Simulation summary

Task: estimate the DFT (r2SCAN) result for TiCrB₃ (titanium chromium boride) in Cmcm, orthorhombic.
Answer: shear modulus 227 GPa and Young's modulus (Y) 497 GPa

Task: estimate the r²SCAN+rVV10 result for cubic SrO (100) on top of tetragonal BaHfN₂ (001).
Answer: ideal work of separation 0.522 J/m2, minimum distance across the interface d_min 2.84 Å and interface dipole potential step ΔV -0.114 eV

Experimentally, Sn on Si has a Schottky barrier for electrons of 0.58 eV (100 to 200 K, n-type, polycrystalline contact, (111) and (100) faces, C-V).
Task: estimate the r²SCAN with HSE06 band edges result for a Sn/Si (100) stack.
Answer: barrier height Φ_Bn 0.658 eV and barrier height Φ_Bp 0.461 eV

Task: estimate the r²SCAN+rVV10 result for orthorhombic TiSi (001) on top of monoclinic HfO₂ (101̄).
Answer: minimum distance across the interface d_min 1.73 Å and interface dipole potential step ΔV 0.697 eV

Q: What does r²SCAN+rVV10 with HSE06 band edges give for the cubic BaZrO₃ (100)/δ-UO₃ (100) heterointerface?
A: The valence-band offset (BaZrO₃ minus UO₃) is -0.939 eV and the conduction-band offset (BaZrO₃ minus UO₃) is 1.40 eV.

Q: What does HSE06 + SOC give for Si0.5625Ge0.4375/Si0.9375Ge0.0625 on Si(001)?
A: The conduction-band offset (Si₀.₉₃₇₅Ge₀.₀₆₂₅ minus Si₀.₅₆₂₅Ge₀.₄₃₇₅) is -0.133 eV, the valence-band offset (Si₀.₅₆₂₅Ge₀.₄₃₇₅ minus Si₀.₉₃₇₅Ge₀.₀₆₂₅) is 0.390 eV, the calculated bandgap of Si₀.₅₆₂₅Ge₀.₄₃₇₅ is 0.816 eV and the calculated bandgap of Si₀.₉₃₇₅Ge₀.₀₆₂₅ is 1.07 eV.

Q: What does DFT (r2SCAN) give for Fe₅Co₄Al intermetallic in P4/mmm, tetragonal?
A: The formation energy is -0.2 eV atom⁻¹.

Q: What does r²SCAN+rVV10 with HSE06 band edges give for P-6m2 NbN(10-10) on C2/c SrAl4O7(100) (remark: this method failed a lab check: a barrier's change between two metals on one substrate)?
A: The barrier height Φ_Bn is 2.22 eV and the barrier height Φ_Bp is 3.37 eV.

Q: What does r²SCAN+rVV10 give for cubic LiZn (111) on top of cubic ZnS (110)?
A: The minimum distance across the interface d_min is 2.20 Å and the interface dipole potential step ΔV is -1.68 eV.

Q: What does r²SCAN+rVV10 give for orthorhombic MoO₃ (100) on top of tetragonal BaAl₂Te₄ (100)?
A: The ideal work of separation is 0.156 J/m2, the minimum distance across the interface d_min is 2.98 Å and the interface dipole potential step ΔV is 0.636 eV.

Task: estimate the r²SCAN+rVV10 result for Pnma TaVO5(100) on P63/mmc MoSe2(0001).
Answer: ideal work of separation 0.163 J/m2, minimum distance across the interface d_min 3.07 Å and interface dipole potential step ΔV 0.792 eV

Task: estimate the r²SCAN+rVV10 result for tetragonal LaOCl (001) on top of tetragonal CaHI (001).
Answer: ideal work of separation 0.338 J/m2, minimum distance across the interface d_min 3.79 Å and interface dipole potential step ΔV 0.259 eV